DFT results

We ran HSE (25% exact exchange in Si, 33% in Ge) on Si, doped with 10^19.6 cm⁻³ Ga, grown at 1200 °C and found that its acceptor ionization energy E_A is 0.0513 eV. When GaN with 22% AlN, doped with 10^15.5 cm⁻³ Mg, grown at 880 °C with anion share 1 is calculated with HSE (33% exact exchange), the acceptor ionization energy E_A is 0.559 eV. We ran HSE (33% exact exchange) on CuGaSe₂:Be (N_Be = 10^15 cm⁻³, T_growth = 350 °C, anion share = 1, Cu share = 0.9) and found that its acceptor ionization energy E_A is 0.0408 eV. When GaN doped to 10^16.5 cm⁻³ with magnesium, grown at 1400 °C in 10^0 bar of hydrogen with the anion chemical potential a fraction 1 of the way from the anion-poor to the anion-rich limit, and subsequently annealed at 800 °C is calculated with VASP (PBEsol with hybrid band edges) (remark: hydrogen from H2 or its compound with the anion, whichever gives it the lower chemical potential), the acceptor ionization energy E_A is 0.529 eV. When the 4H polytype of SiC containing 10^17.5 Al dopant atoms/cm³ after 1800 °C growth in a 10^−1 bar hydrogen ambient with anion share 0.5 followed by annealing at 1200 °C is calculated with HSE06 with PBEsol spin-orbit shift and charged-cell correction (remark: hydrogen from H2 or its compound with the anion, whichever gives it the lower chemical potential), the acceptor ionization energy E_A is 0.213 eV. When SnO, doped with 10^19.15 cm⁻³ Li, grown at 540 °C with anion share 1 is calculated with HSE (33% exact exchange), the acceptor ionization energy E_A is 0.0606 eV. We ran VASP (PBEsol with hybrid band edges) on c-BN:Be ([Be] = 10^17.1 cm⁻³, growth temperature 1000 °C, anion share 1) and found that its acceptor ionization energy E_A is 0.378 eV. We ran VASP (PBEsol with hybrid band edges) on GeO₂ doped to 10^15 cm⁻³ with indium, grown at 1200 °C in 10^0 bar of hydrogen with the anion chemical potential a fraction 1 of the way from the anion-poor to the anion-rich limit, and subsequently annealed at 1000 °C (remark: hydrogen from H2 or its compound with the anion, whichever gives it the lower chemical potential) and found that its acceptor ionization energy E_A is 0.112 eV. When AlN–GaN alloy (2% GaN) doped with Mg to 10^15.5 cm⁻³, grown at 1100 °C, anion share 1 and a hydrogen partial pressure of 10^0 bar, with a post-growth anneal at 1000 °C is calculated with VASP (PBEsol) (remark: hydrogen from H2 or its compound with the anion, whichever gives it the lower chemical potential), the acceptor ionization energy E_A is 0.252 eV. We ran HSE (25% exact exchange in Si, 33% in Ge) on germanium containing 10^20.02 aluminum atoms per cm³ and grown at 700 °C and found that its acceptor ionization energy E_A is 0.00736 eV. When Cu2O, doped with 10^19.3 cm⁻³ Li, grown at 700 °C with anion share 1 is calculated with HSE06 defect energies with PBEsol corrections, the acceptor ionization energy E_A is 0.145 eV and the log10 of the solubility limit in cm⁻³ is 21.40. When CuScO₂ doped to 10^19.3 cm⁻³ with magnesium, grown at 550 °C in 10^−1.5 bar of hydrogen with anion and copper shares of 0.53 and 1 respectively, and subsequently annealed at 550 °C is calculated with VASP (PBEsol) (remark: hydrogen from H2 or its compound with the anion, whichever gives it the lower chemical potential), the acceptor ionization energy E_A is 0.256 eV. When BP doped to 10^18.54 cm⁻³ with silicon, grown at 1100 °C in 10^−1 bar of hydrogen with the anion chemical potential a fraction 1 of the way from the anion-poor to the anion-rich limit, and subsequently annealed at 700 °C is calculated with our DFT code (r2SCAN), the acceptor ionization energy E_A is 0.0762 eV, the log10 of the solubility limit in cm⁻³ is 16.40 and the supersaturation in energy terms is 0.592 eV. When magnesium-doped GaN containing 20 mol% AlN, with a dopant concentration of 10^15.8 cm⁻³, grown at 1250 °C and anion share 0.9 is calculated with our DFT code (r2SCAN), the acceptor ionization energy E_A is 0.236 eV. We ran HSE (33% exact exchange) with charged-cell correction on GaAs doped to 10^19.25 cm⁻³ with beryllium, grown at 550 °C in 10^−1 bar of hydrogen with the anion chemical potential a fraction 0.52 of the way from the anion-poor to the anion-rich limit, and subsequently annealed at 550 °C and found that its acceptor ionization energy E_A is 0.0205 eV. When Ga₂O₃ doped to 10^16.3 cm⁻³ with calcium, grown at 750 °C in 10^0 bar of hydrogen with the anion chemical potential a fraction 1 of the way from the anion-poor to the anion-rich limit, and subsequently annealed at 750 °C is calculated with our DFT code (r2SCAN) (remark: hydrogen from H2 or its compound with the anion, whichever gives it the lower chemical potential), the acceptor ionization energy E_A is 0.385 eV.